First-principles data

r²SCAN+rVV10 predicts that rosickyite (elemental sulfur) has a S–S nearest-neighbor distance of 2.05 Å.

r2SCAN predicts that Cu2HfSn (P6_3/mmc) has a ρλ figure of merit along the worst transport axis of 31.8 ×10⁻¹⁶ Ω m².

r2SCAN predicts that Zr3B4 (Immm) has a Θ_CW of 14 K.

r2SCAN predicts that Zr5Ga2Si (I4/mcm) has a magnetization M of 0.43 Bohr magnetons per atom.